| Compound | System | Method | Remark | Change in adsorption energy from the clean surface (positive if weaker) [eV] |
|---|---|---|---|---|
| SiHCl2 adsorbed on the Ni/Si-terminated (111) surface of NiSi at an acetylacetonate precoverage of 1.9 nm⁻² | 1.54 nm² cell, acac: acetylacetonate | rev-vdW-DF2 | this method missed its lab check on clean surfaces; the clean surface's cell may differ in width | 0.12 |
| O/Rh(111) (EtCp precoverage 1.9 nm⁻²) | 1.57 nm² cell | RPBE//rev-vdW-DF2 | the same calculation in rev-vdW-DF2 missed its lab check on clean surfaces; the clean surface's cell may differ in width | -0.13 |
| CO on Si-terminated tetragonal MoSi2(112) at an initial Si adatom coverage of 15.7 × 10¹⁴ cm⁻² | 1.65 nm² cell | optB88-vdW//rev-vdW-DF2 | the same calculation in rev-vdW-DF2 missed its lab check on clean surfaces; the surface itself rearranges; the layer rearranges into a lower form than its reference; the search may have missed a lower arrangement of the layer; the layer is metastable; the clean surface's cell may differ in width | -0.72 |
| Ru(dmbd)(CO)3 adsorbed on Ru(0001) precovered with 3.8 NH per nm² | 1.59 nm² cell, dmbd: 2,3-dimethylbutadiene | RPBE//rev-vdW-DF2 | the same calculation in rev-vdW-DF2 missed its lab check on clean surfaces; a ligand is bound by another atom than usual; an adsorbed state may be short-lived | 0.84 |
| SiCl4 adsorbed on Si-terminated NiSi2(111) precovered with 2.6 Me-amd per nm² | 1.54 nm² cell, Me-amd: N,N'-dimethylacetamidinate | RPBE//rev-vdW-DF2 | the same calculation in rev-vdW-DF2 missed its lab check on clean surfaces; the clean surface's cell may differ in width | 0.80 |
| CHOH adsorbed on Mo(110) precovered with 2.3 (Cp) per nm² | 1.75 nm² cell | optB88-vdW//rev-vdW-DF2 | the same calculation in rev-vdW-DF2 missed its lab check on clean surfaces; an adsorbed state may be short-lived; the clean surface's cell may differ in width | -0.04 |
| SiI3(ads) on (Co,Si)-terminated CoSi(100) with O preadsorbed at 7.7 nm⁻² | 1.17 nm² cell | rev-vdW-DF2 | this method missed its lab check on clean surfaces; the surface itself rearranges; the layer rearranges into a lower form than its reference; an adsorbed state may be short-lived; the layer has a lower arrangement that the search missed | 0.35 |
| atomic Ni adsorbed on Al/Ni-terminated NiAl(110) precovered with 2.4 Ni(Cp) per nm² | 1.64 nm² cell | r2SCAN+rVV10//rev-vdW-DF2 | the same calculation in rev-vdW-DF2 missed its lab check on clean surfaces; the clean surface's cell may differ in width | -0.53 |
| adsorbed HCHO on the iridium (111) surface already bearing 1.9 methylcyclopentadienyl groups per square nanometer | 1.61 nm² cell | rev-vdW-DF2 | this method missed its lab check on clean surfaces; an adsorbed state may be short-lived; the clean surface's cell may differ in width | 0.08 |
| RuO4 on Al-terminated RuAl(100) with a preadsorbed C2H5 density of 4.7 × 10¹⁴ cm⁻² | 1.07 nm² cell | optB88-vdW//rev-vdW-DF2 | the same calculation in rev-vdW-DF2 missed its lab check on clean surfaces; the layer rearranges into a higher form than its reference, and a lower one may exist; the surface itself rearranges | 1.86 |
| Al(C2H5)3(ads) on (Al,Sc)-terminated Al3Sc(111) with Cl preadsorbed at 6.9 nm⁻² | 1.16 nm² cell | r2SCAN+rVV10//rev-vdW-DF2 | the same calculation in rev-vdW-DF2 missed its lab check on clean surfaces; it binds differently on the clean surface | 0.64 |
| Al(N(CH3)2)3 adsorbed on Al/Rh-terminated RhAl(110) precovered with 12.4 F per nm² | 1.77 nm² cell | optB88-vdW//rev-vdW-DF2 | the same calculation in rev-vdW-DF2 missed its lab check on clean surfaces; the surface itself rearranges; the layer rearranges into a higher form than its reference, and a lower one may exist; an adsorbed state may be short-lived; the layer has a lower arrangement that the search missed; may include a further rebuilding of the surface; it binds differently on the clean surface | -0.49 |
| Cu(hfac)2 adsorbed on Al-terminated θ-CuAl2(001) precovered with 3.8 CH3 per nm² | 1.83 nm² cell, hfac: hexafluoroacetylacetonate | RPBE//rev-vdW-DF2 | the same calculation in rev-vdW-DF2 missed its lab check on clean surfaces; the surface itself rearranges; it may split as it lands; the search may have missed a lower arrangement of the layer; it binds differently on the clean surface | 1.67 |
| Si2Cl6 on CoSi2(111) with Si termination and an Co precoverage of 2.7 per nm² | 1.12 nm² cell | r2SCAN+rVV10//rev-vdW-DF2 | the same calculation in rev-vdW-DF2 missed its lab check on clean surfaces; may include the slab's own magnetism; it binds differently on the clean surface | -0.35 |
| CH3 adsorbed on Si-terminated IrSi(011) (axes b < a < c) precovered with 3.2 (Cp) per nm² | 1.57 nm² cell | RPBE//rev-vdW-DF2 | the same calculation in rev-vdW-DF2 missed its lab check on clean surfaces; the clean surface's cell may differ in width | 0.53 |